Calculations on Li4IrO4 in I4/m with SevenNet-l3i5 (machine-learned potential) (remark: not the ground state) yield a lowest optical phonon at the zone centre (negative if imaginary) of -251.2 cm⁻¹.
With SevenNet-l3i5 (machine-learned potential), we obtain for Mn3Co4Ge in P4/mmm (remark: doubtful: it relaxed to a cell whose proportions differ from the given one's by over 8%) a lowest optical phonon at the zone centre (negative if imaginary) of 92.78 cm⁻¹.
Calculations on Nb3Co3Al2 in R32 with MACE-MPA-0 (machine-learned potential) yield a lowest optical phonon at the zone centre (negative if imaginary) of 68.41 cm⁻¹.
Calculations on Mg4LaIn3 in P4/mmm with HISS yield a lowest optical phonon at the zone centre (negative if imaginary) of 56.36 cm⁻¹.
Calculations on Sc2OsCu in P4/mmm with DFT-HSE06 yield a lowest optical phonon at the zone centre (negative if imaginary) of 116.7 cm⁻¹.
With WC, we obtain for LiHfRhGe in F-43m a lowest optical phonon at the zone centre (negative if imaginary) of 169.1 cm⁻¹.
With MACE-MPA-0 (machine-learned potential), we obtain for SrAgO2 in Cmmm a lowest optical phonon at the zone centre (negative if imaginary) of 49.98 cm⁻¹.
With PET-OMAD-S (machine-learned potential), we obtain for Sn3SiC in Ima2 a lowest optical phonon at the zone centre (negative if imaginary) of 14.09 cm⁻¹.
With MACE-MPA-0 (machine-learned potential), we obtain for La3AuN3 in P4/mmm a lowest optical phonon at the zone centre (negative if imaginary) of 49.95 cm⁻¹.
With DFT-r2SCAN, we obtain for Na2Ba2UO2S4 in P-1 (+4.5% biaxial strain in the (001) plane) a lowest optical phonon at the zone centre (negative if imaginary) of 75.29 cm⁻¹, a mean electronic relative permittivity of 4.523 and a long-wavelength refractive index (mean over directions) of 2.127.
With PET-OMat-S (machine-learned potential), we obtain for Mn4CuC2As in P-6m2 a lowest optical phonon at the zone centre (negative if imaginary) of 57.98 cm⁻¹.
Calculations on BaPb2Hf3O9 in Cmmm with MACE-MPA-0 (machine-learned potential) yield a lowest optical phonon at the zone centre (negative if imaginary) of -104.0 cm⁻¹.
With DFT-PBEsol, we obtain for Lu2TeS in P6_3/mmc a lowest optical phonon at the zone centre (negative if imaginary) of 64.16 cm⁻¹.
Calculations on MgGeO3 in R32 with DFT-PBEsol yield a lowest optical phonon at the zone centre (negative if imaginary) of 207.1 cm⁻¹.
Calculations on Mg3ZnSn2Si2O12 in P1 with SevenNet-l3i5+D3(BJ) (machine-learned potential) yield a lowest optical phonon at the zone centre (negative if imaginary) of 109.1 cm⁻¹.
With HSE06+D3(BJ), we obtain for C2H2N6O4 in P2_1/c a lowest optical phonon at the zone centre (negative if imaginary) of 33.70 cm⁻¹.
Calculations on Ni4GeS4Se in R3m with PET-OMat-S (machine-learned potential) yield a lowest optical phonon at the zone centre (negative if imaginary) of 61.83 cm⁻¹.
Calculations on Be2AlGaSi2As6 in P1 with MACE-MPA-0 (machine-learned potential) yield a lowest optical phonon at the zone centre (negative if imaginary) of 78.82 cm⁻¹.
With SevenNet-l3i5 (machine-learned potential), we obtain for NbCrSi3C5 in P3m1 a lowest optical phonon at the zone centre (negative if imaginary) of 66.88 cm⁻¹.
With PET-OMAD-S (machine-learned potential), we obtain for SnSi6C3Ge4 in Imm2 a lowest optical phonon at the zone centre (negative if imaginary) of 30.07 cm⁻¹.
Calculations on NbIr8 in I4/mmm with SevenNet-0 (machine-learned potential) yield a lowest optical phonon at the zone centre (negative if imaginary) of 47.53 cm⁻¹.
With DFT-PBEsol, we obtain for magnesium metavanadate (MgV2O6) in C2/m a lowest optical phonon at the zone centre (negative if imaginary) of 93.84 cm⁻¹, a mean electronic relative permittivity of 4.122 and a long-wavelength refractive index (mean over directions) of 2.030.
With DFT-PBEsol, we obtain for TiNi4Zn2Ge in P4/mmm a lowest optical phonon at the zone centre (negative if imaginary) of 69.60 cm⁻¹.
With PET-OMat-S (machine-learned potential), we obtain for Cu2Co3In3 in P-62m a lowest optical phonon at the zone centre (negative if imaginary) of -42.94 cm⁻¹.
Calculations on OsS2I12 in C2/m with rVV10 yield a lowest optical phonon at the zone centre (negative if imaginary) of 16.73 cm⁻¹.
With DFT-PBEsol, we obtain for Cu3TaS3Te in R3m a lowest optical phonon at the zone centre (negative if imaginary) of 79.02 cm⁻¹.
Calculations on NaIn2TiCl6 in R-3 with PET-OMat-S (machine-learned potential) yield a lowest optical phonon at the zone centre (negative if imaginary) of 29.22 cm⁻¹.
With PET-MAD-S 1.6 (machine-learned potential), we obtain for CsMg2Ca2As3 in Pmmm a lowest optical phonon at the zone centre (negative if imaginary) of 23.65 cm⁻¹.
With DFT-r2SCAN, we obtain for VMnCoPt in Pmmm (remark: doubtful) a lowest optical phonon at the zone centre (negative if imaginary) of 145.2 cm⁻¹.
With HSE06+D3(BJ), we obtain for C22H18N2O2S4 in P2_1/c (at 2 GPa) (remark: doubtful: the cell isn't fully relaxed) a lowest optical phonon at the zone centre (negative if imaginary) of 29.03 cm⁻¹.
Calculations on C3H5AuClN in P2_1/m (at 2 GPa) with r²SCAN+D3(BJ) yield a lowest optical phonon at the zone centre (negative if imaginary) of 37.30 cm⁻¹.
Calculations on PtZn7Ni in Fmm2 with DFT-PBEsol yield a lowest optical phonon at the zone centre (negative if imaginary) of 89.16 cm⁻¹.